{"formula": "trigonal ZrHf2S4Se2", "sg": "P3m1", "case": "-1% biaxial strain in the (0001) plane", "xc": "r²SCAN+rVV10", "directional harmonic mean hole mass ⟨1/mh*⟩⁻¹ [m_e]": 0.323}
{"formula": "monoclinic TaPt3Se8", "sg": "P2/m", "case": "+1.2% biaxial strain in the (100) plane", "xc": "PBE+D3(BJ)", "volume [Å3/atom]": 21.2}
{"formula": "Sn", "sg": "Pm-3m", "case": "started as R-3m", "xc": "DFT (LDA)", "remark": "doubtful", "E − E(Pm-3m) [meV per atom]": -12.78}
{"formula": "PbZnSe2", "sg": "P3m1", "xc": "GLLB-SC", "calculated VBM–CBM gap [eV]": 1.27}
{"formula": "cubic Sr2FeBiO6", "sg": "Fm-3m", "xc": "DFT (r2SCAN)", "remark": "not the ground state; doubtful: it includes the strain energy of another functional's geometry", "E_form [eV/atom]": -2.07}
{"formula": "tetragonal TlGaSeTe", "sg": "P4/mbm", "xc": "MACE-MPA-0 (machine-learned potential)", "volume [Å3/atom]": 30.5}
{"formula": "Mg2Hg2TeSe3", "sg": "R3m", "xc": "PET-OMat-S (machine-learned potential)", "stiffness matrix element C44 [GPa]": 11.40, "Voigt-Reuss-Hill Poisson ratio ν_VRH": 0.348, "longitudinal sound velocity vl (polycrystalline) [km s⁻¹]": 3.220, "polycrystalline shear wave velocity [km s⁻¹]": 1.555, "Debye characteristic temperature from elastic data [K]": 166.4}
{"formula": "orthorhombic InGaPAs", "sg": "Pmm2", "xc": "DFT (PBE)", "K0 [GPa]": 59}
{"formula": "orthorhombic WMo6", "sg": "Fmmm", "xc": "EAM (force field)", "volume [Å3/atom]": 15.7}
{"formula": "BiI3", "case": "nanosheet", "xc": "optB88-vdW", "calculated direct gap Eg,dir [eV]": 2.656}
{"formula": "CoCl2", "case": "nanosheet", "xc": "DFT (r2SCAN)", "lattice parameter along the a axis [Å]": 3.537, "average nearest-neighbor distance [Å]": 2.434, "geometric thickness (center to center of the outermost atoms) [Å]": 2.649}
{"formula": "trigonal LaYO3", "sg": "P3m1", "xc": "GW (G0W0@PBEsol)", "calculated direct gap Eg,dir [eV]": 6.139}
{"formula": "trigonal Hf2ZrNbSe8", "sg": "P-3m1", "case": "on the lattice of Hf2ZrNbS8", "xc": "PBE+D3(BJ)", "DOS near EF (about ±0.4 eV) [states/eV per atom]": 0.294}
{"formula": "hexagonal Ge3Si3N8", "sg": "P-6", "case": "+2.4% biaxial strain in the (0001) plane", "xc": "DFT (PBEsol)", "lattice parameter along the a axis [Å]": 8.023, "cell parameter along the c axis [Å]": 2.967, "mass per unit volume [g/cm^3]": 4.158, "average nearest-neighbor distance [Å]": 1.787, "smallest first-neighbour distance of silicon [Å]": 1.763, "maximum first-shell Si–neighbour separation r_max [Å]": 1.770}
{"formula": "trigonal HfSSe", "sg": "P3m1", "xc": "r²SCAN+rVV10", "stiffness matrix element C13 [GPa]": 8.68, "stiffness matrix element C33 [GPa]": 36.60, "stiffness matrix element C44 [GPa]": 10.54, "Voigt-Reuss-Hill Poisson ratio ν_VRH": 0.217}
{"formula": "orthorhombic Fe5Co3Ni2", "sg": "Cmmm", "xc": "DFT (PBEsol)", "lattice parameter along the a axis [Å]": 3.563, "lattice constant b [Å]": 17.88, "cell parameter along the c axis [Å]": 3.388, "mass per unit volume [g/cm^3]": 8.824, "average nearest-neighbor distance [Å]": 2.455, "smallest first-neighbour distance of cobalt [Å]": 2.451}